DFT results

monoclinic Li₄V₂OF₇ in Cm, #8 was studied in r²SCAN+U shifted to the HSE06 gap, where its refractive index at 589 nm equals 1.15.
Within DFT (r2SCAN), iridium-193 Mössbauer spectra of monoclinic IrZnSn₄ intermetallic in C2/m, #12 is found to have a quadrupole splitting (Ir) of 0.46 mm/s, a field gradient Vzz (Ir) of 2.81 ×10²¹ V/m² and a field gradient's asymmetry (Ir) of 0.63.